Computed values

| Crystal | Symmetry | Method | Result |
|---|---|---|---|
| IrK3Cl6 | P21/c, no. 14 | r2SCAN with spin–orbit coupling | valence spin splitting 0.00 meV; valence spin splitting coefficient α 0.00 eV Å; conduction spin splitting 0.00 meV; conduction spin splitting coefficient α 0.00 eV Å |
| TlTiHF6 | P1 | r2SCAN with spin–orbit coupling | valence spin splitting 0.00 meV; conduction spin splitting 0.00 meV |
| Na2Mg(PO4)F | Pbcn | r2SCAN with spin–orbit coupling | valence spin splitting 0.00 meV; valence spin splitting coefficient α 0.00 eV Å; conduction spin splitting 0.00 meV; conduction spin splitting coefficient α 0.00 eV Å |
| zirconium selenite | P21/c, no. 14 | r2SCAN with spin–orbit coupling | valence spin splitting 0.00 meV; valence spin splitting coefficient α 0.00 eV Å; conduction spin splitting 0.00 meV; conduction spin splitting coefficient α 0.00 eV Å |
| UO10H2S2 | P21/c, no. 14 | r2SCAN with spin–orbit coupling | valence spin splitting 0.00 meV; valence spin splitting coefficient α 0.00 eV Å; conduction spin splitting 0.00 meV; conduction spin splitting coefficient α 0.00 eV Å |
| Tl6O2Se | P31m, no. 157 | r2SCAN with spin–orbit coupling | valence spin splitting 0.00 meV; valence spin splitting coefficient α 0.13 eV Å; conduction spin splitting 0.00 meV; conduction spin splitting coefficient α 0.20 eV Å |
| BaCaMgSbAs | Cmc21 | r2SCAN with spin–orbit coupling | valence spin splitting 37 meV; valence spin splitting coefficient α 0.56 eV Å; conduction spin splitting 0.00 meV |
| magnesium orthosilicate | I-42d, no. 122 | r2SCAN with spin–orbit coupling | valence spin splitting 3 meV; conduction spin splitting 0.00 meV |
| C3H5N3O2 | Pna21, no. 33 | r2SCAN with spin–orbit coupling | valence spin splitting 0.00 meV; conduction spin splitting 0.00 meV |
| CrAgO3F | C2/m, no. 12 | r2SCAN with spin–orbit coupling | valence spin splitting 0.00 meV; valence spin splitting coefficient α 0.00 eV Å; conduction spin splitting 0.00 meV; conduction spin splitting coefficient α 0.00 eV Å |
| CdMgS2 | P1, no. 1 | r2SCAN with spin–orbit coupling | valence spin splitting 10 meV; valence spin splitting coefficient α 0.09 eV Å; conduction spin splitting 0.00 meV |
| C12H8CuIN2 | P-1 | r2SCAN with spin–orbit coupling | valence spin splitting 0.00 meV; valence spin splitting coefficient α 0.00 eV Å; conduction spin splitting 0.00 meV; conduction spin splitting coefficient α 0.00 eV Å |
| NaYI4O12 | Cc, no. 9 | r2SCAN with spin–orbit coupling | valence spin splitting 9 meV; conduction spin splitting 17 meV; conduction spin splitting coefficient α 0.17 eV Å |
| SrKGeCl5 | C2/c, no. 15 | r2SCAN with spin–orbit coupling | valence spin splitting 0.00 meV; valence spin splitting coefficient α 0.00 eV Å; conduction spin splitting 0.00 meV; conduction spin splitting coefficient α 0.00 eV Å |
| hexagonal GaTe | P63/mmc | r2SCAN with spin–orbit coupling | valence spin splitting 0.00 meV; valence spin splitting coefficient α 0.00 eV Å; conduction spin splitting 0.00 meV; conduction spin splitting coefficient α 0.00 eV Å |
| RhBa4SbO8 | Cmmm, no. 65 | r2SCAN with spin–orbit coupling | valence spin splitting 0.00 meV; valence spin splitting coefficient α 0.00 eV Å; conduction spin splitting 0.00 meV; conduction spin splitting coefficient α 0.00 eV Å |
| silver orthotellurate | R-3, no. 148 | r2SCAN with spin–orbit coupling | valence spin splitting 0.00 meV; valence spin splitting coefficient α 0.00 eV Å; conduction spin splitting 0.00 meV; conduction spin splitting coefficient α 0.00 eV Å |
| PbSr5O6 | C2/m, no. 12 | r2SCAN with spin–orbit coupling | valence spin splitting 0.00 meV; valence spin splitting coefficient α 0.00 eV Å; conduction spin splitting 0.00 meV; conduction spin splitting coefficient α 0.00 eV Å |
| AgYS2 | Pnma, no. 62 | r2SCAN with spin–orbit coupling | valence spin splitting 0.00 meV; valence spin splitting coefficient α 0.00 eV Å; conduction spin splitting 0.00 meV; conduction spin splitting coefficient α 0.00 eV Å |
| C4H24B2MgN4 | P21212, no. 18 | r2SCAN with spin–orbit coupling | valence spin splitting 0.00 meV; conduction spin splitting 0.00 meV |
| BaAu2GeTe2S2 | C2 | r2SCAN with spin–orbit coupling | valence spin splitting 98 meV; valence spin splitting coefficient α 0.24 eV Å; conduction spin splitting 43 meV; conduction spin splitting coefficient α 0.38 eV Å |
| TiRb2IBr5 | I4mm, no. 107 | r2SCAN with spin–orbit coupling | valence spin splitting 0.00 meV; conduction spin splitting 0.00 meV |
| TcSe3O4 | Pm, no. 6 | r2SCAN with spin–orbit coupling | valence spin splitting 0.00 meV; conduction spin splitting 1 meV |
| Rh2CaO4 | Pnma, no. 62 | r2SCAN with spin–orbit coupling | valence spin splitting 0.00 meV; valence spin splitting coefficient α 0.00 eV Å; conduction spin splitting 0.00 meV; conduction spin splitting coefficient α 0.00 eV Å |
| Tl2NaPSe4 | I-42m, no. 121 | r2SCAN with spin–orbit coupling | valence spin splitting 0.00 meV; valence spin splitting coefficient α 0.15 eV Å; conduction spin splitting 45 meV; conduction spin splitting coefficient α 0.50 eV Å |
| HfZnK2O4 | I-4, no. 82 | r2SCAN with spin–orbit coupling | valence spin splitting 71 meV; conduction spin splitting 0.00 meV |
| Al3CuCs2F12 | R-3m, no. 166 | r2SCAN with spin–orbit coupling | valence spin splitting 0.00 meV; valence spin splitting coefficient α 0.00 eV Å; conduction spin splitting 0.00 meV; conduction spin splitting coefficient α 0.00 eV Å |
| CrTlLiO4 | P63, no. 173 | r2SCAN with spin–orbit coupling | valence spin splitting 0.00 meV; conduction spin splitting 0.00 meV; conduction spin splitting coefficient α 0.06 eV Å |
| NaAsTeO6 | P-31c, no. 163 | r2SCAN with spin–orbit coupling | valence spin splitting 0.00 meV; valence spin splitting coefficient α 0.00 eV Å; conduction spin splitting 0.00 meV; conduction spin splitting coefficient α 0.00 eV Å |
| C16H13N3S | P-1 | r2SCAN with spin–orbit coupling | valence spin splitting 0.00 meV; valence spin splitting coefficient α 0.00 eV Å; conduction spin splitting 0.00 meV; conduction spin splitting coefficient α 0.00 eV Å |
| TaBaF7 | Pa-3, no. 205 | r2SCAN with spin–orbit coupling | valence spin splitting 0.00 meV; valence spin splitting coefficient α 0.00 eV Å; conduction spin splitting 0.00 meV; conduction spin splitting coefficient α 0.00 eV Å |
| SnBaN2 | I-42d, no. 122 | r2SCAN with spin–orbit coupling | valence spin splitting 7 meV; conduction spin splitting 0.00 meV |